Computed values

Formula	Symmetry	Theory	Volume [Å³/atom]
NiPtZn$_7$	Fmm2, No. 42	r2SCAN meta-GGA	13.5